Simulation summary

PBE0-D3(BJ) on r2SCAN+rVV10 geometries gives the reaction Si-C + HBr → Si-Br + H-C of one molecule with one Si-C bond in a-SiOCN (11 at.% H, Si$_{40}$O$_{40}$N$_{18}$C$_{10}$H$_{14}$ supercell) (d(Si–C) = 1.98 Å, bond selected for a low-lying TS and product, attacked Si bonded to 2 O + 1 N + 1 C, leaving C bonded to 2 H + 2 Si, angles 97°, 109°, 140° to the bond) (remark: not checked against measurements; the glass is a bond-switching model) an energy of the unreacted molecule adjacent to the bond vs. the isolated molecule and guest-free glass of -0.64 eV.
r2SCAN on r2SCAN+rVV10 geometries predicts that the reaction B-C + HBr → B-Br + H-C of one molecule with one B-C bond in a-SiBCN (8 at.% H, Si$_{28}$B$_{24}$N$_{54}$C$_{8}$H$_{10}$ supercell) (at one representative 1.57 Å B–C bond, attacked B coordinated by 2 N and 1 C, leaving C by 2 B and 2 Si at 108°, 113° and 114° to that bond) (remark: not checked against measurements; the glass is a bond-switching model; this glass's gap and easiest reactions may be those of defects) has an energy of the unreacted molecule adjacent to the bond vs. the isolated molecule and guest-free glass of 2.62 eV.
r2SCAN on r2SCAN+rVV10 geometries predicts that the reaction Zn-O + NH3 → Zn-NH2 + H-O of one molecule with one Zn-O bond in a-InGaZnO$_{4}$ (representative site with a 1.97 Å Zn–O bond, target Zn bound to 5 O, leaving O bound to 1 Ga, 1 Zn and 1 In inclined at 99° and 126° to the bond) (remark: not checked against measurements; a learned potential made the glass; other bonds change too; the search is unsure in glasses with a metal) has an energy of the unreacted molecule adjacent to the bond vs. the isolated molecule and guest-free glass of 1.10 eV.
PBE0-D3(BJ) on r2SCAN+rVV10 geometries gives the reaction Ge-Se + H2O → Ge-OH + H-Se of one molecule with one Ge-Se bond in a-GeSe$_{2}$ (at one 2.4 Å bond picked for a low product, with the attacked Ge bonded to 4 Se, and the leaving Se to 1 Se and 1 Ge at an angle of 108° to the bond) (remark: not checked against measurements; a learned potential made the glass) an energy of the unreacted molecule adjacent to the bond vs. the isolated molecule and guest-free glass of -0.15 eV.